| compound | symmetry | case | functional | result |
|---|---|---|---|---|
| CrMnIrSi (chromium manganese iridium silicide) | #216 | (110) surface, 4.1 Å thin film | HSEsol | magnetic moment 2.21 Bohr magnetons per atom |
| SrMg5Se5S | Cm | - | PET-OMAD-S (machine-learned potential) | average volume per atom 21.3 Å³/atom |
| Ta-Pt compound TaPt₂ | #62 | - | r2SCAN | heat of formation -0.77 eV per atom |
| HfTiW14 | Cmmm | neutral Hf-on-W antisite (site 1 of 6), 32-atom cell | r2SCAN | DOS within ~0.4 eV of EF 0.523 states/eV per atom |